Calculated properties

Zn(C$_{2}$H$_{5}$)F* dissociation to Zn(C$_{2}$H$_{5}$)* + F* at the (111) surface of rhodium
functional: harmonic transition-state theory on RPBE//rev-vdW-DF2
log10 of the forward rate constant in s⁻¹ (200 °C): 11.3
log10 of the forward rate constant in s⁻¹ (300 °C): 11.6
log10 of the forward rate constant in s⁻¹ (400 °C): 11.8
log10 of the backward rate constant in s⁻¹ (300 °C, per site at unit coverages): 11.7
log10 of the reaction probability per collision from the gas (300 °C): -1.9

an isolated pair of neutral Rb and Os atoms, lowest electronic state found, spin-unrestricted
functional: scalar-relativistic r2SCAN
net number of unpaired spins (1.4 Å apart): 1
net number of unpaired spins (1.5 Å apart): 1
net number of unpaired spins (1.6 Å apart): 1
net number of unpaired spins (1.8 Å apart): 1
net number of unpaired spins (2 Å apart): 1
net number of unpaired spins (2.2 Å apart): 3

HCl (one molecule) on hexagonal bilayer SiO$_{2}$ (free-standing, no defects)
functional: rev-vdW-DF2 on r2SCAN+rVV10 geometries
remark: r2SCAN+rVV10 missed its lab check on the few such cases measured
adsorption energy (in its physisorption well, negative if bound): -0.181 eV
energy relative to the free gas (in its well within the opening): 0.082 eV

clean Si$_{0.75}$Ge$_{0.25}$(001)-(2×1), coherently strained to the Si lattice constant (−1.0%), reaction Si2H6(g) → Si2H5* + H* (dissociative adsorption; Si2H5 goes to the Ge atom and H to the Si atom) at the two atoms of one dimer (bare Si and bare Ge), surface cell area 2.36 nm²
functional: HSE06-D3(BJ)//r2SCAN+rVV10
remark: r2SCAN+rVV10 missed its lab check on barriers; one random arrangement of the alloy
activation barrier (from the adsorbed state): 0.35 eV
transition-state energy (relative to the separated reactants): -0.48 eV
reverse barrier: 1.84 eV
overall barrier (largest rise from any state to a later one): 0.35 eV